Simulation summary

HISS run on iridium rhodium germanide (IrRhGe2) [P2_1/c], superlattice with 2/2 periodicity finished: calculated band gap Eg = 0.00 eV
rev-vdW-DF2 run on silicon(IV) selenide [Ibam] finished: VRH shear modulus G = 6.27 GPa, VRH-averaged elastic modulus E = 16.55 GPa, Poisson's ratio (Voigt–Reuss–Hill average) = 0.319
r2SCAN meta-GGA run on BaEuZn4Si3Ge [Amm2], 1 + 1 superlattice finished: net magnetic moment μ = 0.69 μ_B/atom
DFT (PBEsol) run on Ge1 Se4 Sn1 [P222_1], superlattice with 4/4 periodicity finished: calculated band gap Eg = 1.24 eV
PET-OMAD-S (machine-learned potential) run on magnesium yttrium copper arsenide (MgYCuAs2) [P3m1] finished: B0 = 73 GPa
DFT (PBEsol) run on Ag-Al compound Ag3Al [Pmmn] finished: cell volume per atom = 16.2 A^3/atom
PET-OMat-S (machine-learned potential) run on Sr-Mg-Ga compound Sr2MgGa7 [P-4m2] finished: elastic stiffness c44 = 29.27 GPa, Poisson's ratio (Voigt–Reuss–Hill average) = 0.242, longitudinal sound speed in the polycrystalline material = 3.974 km s⁻¹, vt (polycrystal) = 2.318 km s⁻¹, elastic Debye temperature θD = 272.0 K
MACE-MPA-0 (machine-learned potential) run on As1 Mo2 P1 [Pmm2], superlattice with 4/4 periodicity finished: cell volume per atom = 15.1 A^3/atom
HSE06 hybrid DFT run on aluminum gallium nitride (AlGaN2) [P3m1], superlattice with 3/3 periodicity finished: B0 = 214 GPa
DFT (PBEsol) run on Co-Ir-Rh compound Co2Ir2Rh [P4/m], superlattice with 1/1 periodicity finished: cell volume per atom = 12.5 A^3/atom
r2SCAN meta-GGA run on Y-Au-Mg compound Y2AuMg [Fm-3m] finished: cell volume per atom = 24.7 A^3/atom
r2SCAN meta-GGA run on magnesium selenide [P4_2/mnm] finished: reciprocal of the direction-averaged inverse hole effective mass = 2.676 m_e
r2SCAN meta-GGA run on Ta-Nb-Co-Ni compound TaNb3Co2Ni2 [I4mm], superlattice with 1/1 periodicity finished: electronic DOS in a window of about ±0.4 eV centered on the Fermi energy = 0.827 states/eV per atom
HSE06 hybrid DFT run on Y3ZnN [P4/mmm] (remark: doubtful: it includes the strain energy of another functional's geometry) finished: formation energy per atom = -0.81 eV atom⁻¹
HSE06+D3 run on nickel(IV) oxide, two-dimensional (2D) nanosheet, 180°-twisted bilayer, O-on-O stacking finished: lattice parameter a = 2.760 Å, average distance from each atom to its closest neighbor = 1.847 Å, z_max − z_min of the atomic positions = 6.814 Å, spacing d between monolayer centers in the bilayer = 4.945 Å
DFT (PBEsol) run on Ba2SrMgS4 [P2/m] finished: reciprocal of the direction-averaged inverse hole effective mass = 0.488 m_e
HSE06 hybrid DFT run on Mg-Ta-Pd-Pt compound Mg4Ta2Pd3Pt3 [Pmma], superlattice with 2/2 periodicity finished: formation energy per atom = -0.78 eV atom⁻¹
r2SCAN meta-GGA run on Ba-Sr-Pb compound BaSrPb4 [P2_1/m], superlattice with 2/2 periodicity finished: formation energy per atom = -0.59 eV atom⁻¹
r2SCAN meta-GGA run on BaCo3Pb2 [P6/mmm] finished: calculated band gap Eg = 0.00 eV
MS2 run on Sc2ZrO [P63/mmc] finished: electronic DOS in a window of about ±0.4 eV centered on the Fermi energy = 0.885 states/eV per atom
PET-OMat-S (machine-learned potential) run on W-Ni compound W4Ni [I4/m] finished: cell volume per atom = 15.3 A^3/atom
WC run on lead tin sulfide (Pb3SnS4) [Pmm2] finished: formation energy per atom = -0.62 eV atom⁻¹
DFT (PBEsol) run on Co-Ag-Cu compound CoAgCu4 [Amm2], superlattice with 1/1 periodicity finished: average distance from Co to its 12 nearest neighbors = 2.577 Å
PET-OMat-S (machine-learned potential) run on Mn-Ir-Pt compound MnIrPt2 [P4/mmm] (remark: not the ground state) finished: B0 = 202 GPa